First-principles data

monoclinic HfO₂(001) (aminated, bridging NH₂: 3.8 nm⁻², bridging OH: 3.8 nm⁻²), MoO2Cl2 adsorbed, 1.06 nm² surface unit cell / transition-state theory on rev-vdW-DF2//r2SCAN+rVV10 (remark: not checked against measurements; the slab has a lower form) / activation energy for molecular desorption from the Arrhenius equation at 250 °C: 1.40 eV / log10(k_des/s⁻¹) for molecular desorption at 150 °C: 1.2 / log10(k_des/s⁻¹) for molecular desorption at 250 °C: 4.5 / log10(k_des/s⁻¹) for molecular desorption at 350 °C: 6.6 / log10(k_des/s⁻¹) for molecular desorption at 450 °C: 8.1
bare (0001) face of ruthenium, HfCl4 adsorbed on a full inhibitor layer of benzenethiol (bound by PhSH → C6H5S* + ½ H2; 1.9 per nm²), less one molecule per cell,, 1.57 nm² surface unit cell / transition-state theory on r2SCAN+rVV10 (remark: not checked against measurements; with estimated vibrations) / activation energy for molecular desorption from the Arrhenius equation at 250 °C: 2.91 eV / log₁₀ of the Arrhenius prefactor for desorption of the intact molecule, in s⁻¹, at 250 °C: 17.6 / log10(k_des/s⁻¹) for molecular desorption at 150 °C: -17.1 / log10(k_des/s⁻¹) for molecular desorption at 250 °C: -10.4 / log10(k_des/s⁻¹) for molecular desorption at 350 °C: -5.9
pristine (100) surface of TiN, tris(cyclopentadienyl)lanthanum adsorbed on a full inhibitor layer of butanethiol (bound by BuSH → C4H9S* + ½ H2; 5.6 per nm²), less one molecule per cell,, 1.78 nm² surface unit cell / transition-state theory on r2SCAN+rVV10 (remark: not checked against measurements; the reference layer relaxed to a lower form; with estimated vibrations) / activation energy for molecular desorption from the Arrhenius equation at 250 °C: 0.90 eV / log₁₀ of the Arrhenius prefactor for desorption of the intact molecule, in s⁻¹, at 250 °C: 18.0 / log10(k_des/s⁻¹) for molecular desorption at 150 °C: 7.2 / log10(k_des/s⁻¹) for molecular desorption at 250 °C: 9.3 / log10(k_des/s⁻¹) for molecular desorption at 350 °C: 10.7
amorphous Al₂O₃ film surface with an areal OH density of 7.2/nm², H2O adsorbed on a full inhibitor layer of acetylacetone (enol) (bound by Hacac + OH* → C5H7O2* + H2O; 3.6 per nm²), 1.11 nm² surface unit cell / transition-state theory on ωB97M-V//r2SCAN+rVV10 (remark: r2SCAN+rVV10 missed its lab check on layers' densities and losses; one patch of a glass that a learned potential made; the slab has a lower form) / activation energy for molecular desorption from the Arrhenius equation at 250 °C: 0.72 eV / log10(k_des/s⁻¹) for molecular desorption at 150 °C: 7.6 / log10(k_des/s⁻¹) for molecular desorption at 250 °C: 9.2 / log10(k_des/s⁻¹) for molecular desorption at 350 °C: 10.3 / log10(k_des/s⁻¹) for molecular desorption at 450 °C: 11.1
clean CoSi₂(111) whose top three atomic planes are Si, Co and Si, in that order, tetrakis(dimethylamido)hafnium adsorbed on a full inhibitor layer of butanethiol (bound by BuSH → C4H9S* + H*; 3.6 per nm²), less one molecule per cell,, 1.10 nm² surface unit cell / transition-state theory on optB88-vdW//r2SCAN+rVV10 (remark: not checked against measurements; with estimated vibrations) / activation energy for molecular desorption from the Arrhenius equation at 250 °C: 1.27 eV / log10(k_des/s⁻¹) for molecular desorption at 150 °C: 3.9 / log10(k_des/s⁻¹) for molecular desorption at 250 °C: 6.8 / log10(k_des/s⁻¹) for molecular desorption at 350 °C: 8.8
AlN(0001), with NH2 on three in four of the top Al atoms and NH3 on the rest, carrying the product of N-H* + MoCp2H2 → N-MoH2(C5H5)* + CpH, H2 adsorbed, 1.00 nm² cell / transition-state theory on HSE06-D3(BJ)//r2SCAN+rVV10 (remark: not checked against measurements; the polar slab has an unscreened field; the precursor's own reaction is doubtful) / activation energy for molecular desorption from the Arrhenius equation at 250 °C: 0.01 eV / log10(k_des/s⁻¹) for molecular desorption at 150 °C: 12.8 / log10(k_des/s⁻¹) for molecular desorption at 250 °C: 12.9 / log10(k_des/s⁻¹) for molecular desorption at 350 °C: 12.9 / log10(k_des/s⁻¹) for molecular desorption at 450 °C: 12.9
amorphous Si3N4 with 4.3 NH2 and 4.3 NH per nm², tricarbonyl(trimethylenemethane)ruthenium adsorbed on a full inhibitor layer of octylphosphonic acid (bound by OctPO3H2 + NH2* → PC8H18O3* + NH3; 4.3 per nm²), less one molecule per cell,, 1.16 nm² cell / transition-state theory on ωB97M-V//r2SCAN+rVV10 (remark: not checked against measurements; energies may be too low, as the slab itself rearranged; one patch of a glass that a learned potential made; the reference layer relaxed to a lower form; the slab has a lower form; with estimated vibrations) / activation energy for molecular desorption from the Arrhenius equation at 250 °C: 0.67 eV / log10(k_des/s⁻¹) for molecular desorption at 150 °C: 9.6 / log10(k_des/s⁻¹) for molecular desorption at 250 °C: 11.1 / log10(k_des/s⁻¹) for molecular desorption at 350 °C: 12.1
bare (111) face of copper, tricarbonyl(1,3-cyclohexadiene)ruthenium adsorbed on a full inhibitor layer of acetic acid (bound by AcOH → C2H3O2* + ½ H2; 6.7 per nm²), less one molecule per cell,, 1.48 nm² surface unit cell / transition-state theory on r2SCAN+rVV10 (remark: not checked against measurements; with estimated vibrations) / activation energy for molecular desorption from the Arrhenius equation at 250 °C: 0.57 eV / log₁₀ of the Arrhenius prefactor for desorption of the intact molecule, in s⁻¹, at 250 °C: 18.1 / log10(k_des/s⁻¹) for molecular desorption at 150 °C: 11.3 / log10(k_des/s⁻¹) for molecular desorption at 250 °C: 12.6
disordered RuO2 layer on Ru(0001), with 3.8 OH per nm² (a model of ruthenium's native oxide), tricarbonyl(trimethylenemethane)ruthenium adsorbed on a full inhibitor layer of acetylacetone (enol) (bound by Hacac + OH* → C5H7O2* + H2O; 2.5 per nm²), less one molecule per cell,, 1.57 nm² cell / transition-state theory on optB88-vdW//r2SCAN+rVV10 (remark: not checked against measurements; its electronic state is in doubt; one patch of a glass that a learned potential made; with estimated vibrations) / activation energy for molecular desorption from the Arrhenius equation at 250 °C: 0.94 eV / log10(k_des/s⁻¹) for molecular desorption at 150 °C: 6.3 / log10(k_des/s⁻¹) for molecular desorption at 250 °C: 8.5 / log10(k_des/s⁻¹) for molecular desorption at 350 °C: 9.9
clean distorted cubic-phase TaN(100), MoO2Cl2 adsorbed on a full inhibitor layer of aniline (bound by aniline → C6H6N* + ½ H2; 3.9 per nm²), less one molecule per cell,, 1.54 nm² surface unit cell / transition-state theory on optB88-vdW//r2SCAN+rVV10 (remark: not checked against measurements; its electronic state is in doubt; the ideal slab's distortion is peculiar to this cell; with estimated vibrations) / activation energy for molecular desorption from the Arrhenius equation at 400 °C: 5.35 eV / log10(k_des/s⁻¹) for molecular desorption at 250 °C: -31.7 / log10(k_des/s⁻¹) for molecular desorption at 400 °C: -20.2 / log10(k_des/s⁻¹) for molecular desorption at 550 °C: -13.0
bare (111) face of iridium, HfCl4 adsorbed on a full inhibitor layer of aniline (bound by aniline → aniline*; 1.3 per nm²), less one molecule per cell,, 1.59 nm² surface unit cell / transition-state theory on optB88-vdW//r2SCAN+rVV10 (remark: not checked against measurements; a better pose may have been missed; with estimated vibrations) / activation energy for molecular desorption from the Arrhenius equation at 250 °C: 1.97 eV / log10(k_des/s⁻¹) for molecular desorption at 150 °C: -6.2 / log10(k_des/s⁻¹) for molecular desorption at 250 °C: -1.7 / log10(k_des/s⁻¹) for molecular desorption at 350 °C: 1.4
bare Co(0001), MoCl5 adsorbed on a full inhibitor layer of ethanol (bound by EtOH → C2H5O* + ½ H2; 5.4 per nm²), less one molecule per cell,, 1.47 nm² cell / transition-state theory on r2SCAN+rVV10 (remark: not checked against measurements; the reference layer relaxed to a lower form; with estimated vibrations) / activation energy for molecular desorption from the Arrhenius equation at 400 °C: 3.71 eV / log₁₀ of the Arrhenius prefactor for desorption of the intact molecule, in s⁻¹, at 400 °C: 17.9 / log10(k_des/s⁻¹) for molecular desorption at 250 °C: -17.9 / log10(k_des/s⁻¹) for molecular desorption at 400 °C: -9.9 / log10(k_des/s⁻¹) for molecular desorption at 550 °C: -4.8
a-WO₃ surface (4.1 OH nm⁻²) representing the native oxide of tungsten, dicarbonyl(methylcyclopentadienyl)(nitrosyl)molybdenum adsorbed, 1.46 nm² surface unit cell / transition-state theory on rev-vdW-DF2//r2SCAN+rVV10 (remark: not checked against measurements; one patch of a glass that a learned potential made) / activation energy for molecular desorption from the Arrhenius equation at 250 °C: 0.64 eV / log10(k_des/s⁻¹) for molecular desorption at 150 °C: 10.3 / log10(k_des/s⁻¹) for molecular desorption at 250 °C: 11.8 / log10(k_des/s⁻¹) for molecular desorption at 350 °C: 12.8
W(110) with a (2×1) overlayer of 0.5 ML O in threefold hollow sites, bis(ethylcyclopentadienyl)ruthenium adsorbed on a full inhibitor layer of (dimethylamino)trimethylsilane (bound by SiMe3(NMe2) → SiC3H9* + C2H6N*; 1.2 per nm²), less one molecule per cell,, 1.70 nm² surface unit cell / transition-state theory on r2SCAN+rVV10 (remark: not checked against measurements; with estimated vibrations) / activation energy for molecular desorption from the Arrhenius equation at 250 °C: 1.04 eV / log₁₀ of the Arrhenius prefactor for desorption of the intact molecule, in s⁻¹, at 250 °C: 18.2 / log10(k_des/s⁻¹) for molecular desorption at 150 °C: 5.8 / log10(k_des/s⁻¹) for molecular desorption at 250 °C: 8.2 / log10(k_des/s⁻¹) for molecular desorption at 350 °C: 9.8
pristine (110) surface of NiAl, tetrakis(dimethylamido)hafnium adsorbed on a full inhibitor layer of butanethiol (bound by BuSH → C4H9S* + ½ H2; 6.5 per nm²), less one molecule per cell,, 0.92 nm² surface unit cell / transition-state theory on optB88-vdW//r2SCAN+rVV10 (remark: not checked against measurements; the reference layer relaxed to a lower form; with estimated vibrations) / activation energy for molecular desorption from the Arrhenius equation at 250 °C: 1.01 eV / log10(k_des/s⁻¹) for molecular desorption at 150 °C: 7.0 / log10(k_des/s⁻¹) for molecular desorption at 250 °C: 9.4 / log10(k_des/s⁻¹) for molecular desorption at 350 °C: 10.9
a-MoO₃ with 4.1 OH/nm² (Mo native oxide model), MoO2Cl2 adsorbed on a full inhibitor layer of ethanol (bound by EtOH + OH* → C2H5O* + H2O; 3.4 per nm²), less one molecule per cell,, 1.46 nm² surface unit cell / transition-state theory on HSE06-D3(BJ)//r2SCAN+rVV10 (remark: not checked against measurements; one patch of a glass that a learned potential made; with estimated vibrations) / activation energy for molecular desorption from the Arrhenius equation at 400 °C: 0.69 eV / log10(k_des/s⁻¹) for molecular desorption at 250 °C: 11.5 / log10(k_des/s⁻¹) for molecular desorption at 400 °C: 13.0